Simulation summary

Crystal & Space group & System & Method & Remark & Result \\
\hline
Ta3Mo2Rh & P4/mmm & (110) surface, 9.1 Å film & MACE-MPA-0 (machine-learned potential) & - & surface energy 2.50 J/m2 \\
MgZnGe4O10 & C2 & - & hybrid DFT (HSE06) & - & formation energy -1.87 eV/atom \\
Ti$_3$O$_4$ & I4/mmm, #139 & nitrogen-on-oxygen substitution (4-fold site), 1 out of 20 & DFT (r2SCAN) & - & lattice constant a 4.128 Å; lattice constant c 8.165 Å; mean distance from the doped site to its 4 nearest neighbours 1.979 Å; change in volume per atom 0.284 % \\
SrTe$_3$ & P-42$_1$m, #113 & (100) surface, d$_{slab}$ = 3.9 Å & PET-OMat-S (machine-learned potential) & - & surface energy 0.25 J/m2 \\
Hf$_3$Te$_2$ & I4/mmm, #139 & cobalt-on-hafnium substitution (10-fold site), 1 out of 15 & MACE-MPA-0 (machine-learned potential) & doubtful: it includes the strain energy of another functional's geometry & substitution energy 1.32 eV \\
RuK$_2$Br$_6$ & C2/m, #12 & neutral bromine monovacancy (2-fold site), 36 atoms per supercell, pure elements as reference & MACE-MPA-0 (machine-learned potential) & - & formation energy 1.22 eV \\
Cu5Si2S7 & P1 & As substituting for Si, 1 in 4 & rMS-RPBEl & doubtful: it includes the strain energy of another functional's geometry & substitution energy 1.90 eV \\
SnAu$_2$BaS$_4$ & I222, #23 & (010) surface, d$_{slab}$ = 11.5 Å & HISS & - & electron affinity 4.05 eV \\